Calculated properties

Formula; Space group; System; Theory; Remark; Ionization energy [eV]
β-PbO₂; -; (110) face, 7.1 Å thick film; DFT-r2SCAN; -; 7.98
Na₂SrCoO₄; #82; (100) face, 14.2 Å thick film; HISS; -; 7.12
Hf3TiS2Se6; C2; sheet, 1 layer; TASK; -; 5.97
SrAg₂GeS₄; #23; (001) face, 11.4 Å thick film; DFT-PBEsol; -; 5.00
Ag₂GeS₂Se; #36; (100) face, 11.8 Å thick film; DFT-PBEsol; -; 5.47
AlBNP; #156; (112̄0) face, 7.9 Å thick film; DFT-PBEsol; -; 5.23
CuGeO₃; #14; (010) face, 10.1 Å thick film; DFT-r2SCAN; -; 6.95
ZrSSe; #31; 2D slab, 1L nanosheet; r²SCAN+D3(BJ)-ATM; -; 6.27
GaAlSb₂; #29; (100) face, 15.0 Å thick film; optB88-vdW; -; 4.54
Mo₂S₃Te; #26; 2D slab, 1L nanosheet; rVV10; doubtful; 6.11
Li₂BaCd₂Ge₂; #166; (101̄1) face, 7.8 Å thick film; DFT-HSE06; doubtful: this k-mesh is coarse for a metal; 3.41
FrRb₄H₅; #71; (100) face, 4.2 Å thick film; DFT-r2SCAN; -; 3.34